Calculated properties

1. BeF6Pd (space group P2_1/c), (1 0 -1) surface plane: r²SCAN ionization energy 9.29 eV
2. BeBr2 (space group Pca2_1), (0 1 0) surface plane: r2SCAN+rVV10 ionization energy 6.93 eV
3. Gd5Ru2O12 (space group C2/m), (11-2) surface: r²SCAN ionization energy 5.09 eV
4. delafossite CoCuO2 (space group R-3m), (01-12) surface plane, spin polarisation off: r²SCAN ionization energy 4.86 eV
5. Cs3Ag3Bi2 (space group R-3m), (0001) surface: r²SCAN ionization energy 2.64 eV
6. Be4KP3 (space group P4/mmm), (0 0 1) surface plane: r²SCAN ionization energy 1.31 eV
7. Be4CaP2Si (space group R-3m), (10-14) surface plane: r²SCAN ionization energy 3.47 eV
8. Li3NbTe4 (space group P-43m), (1 0 0) surface plane: r2SCAN+rVV10 ionization energy 4.62 eV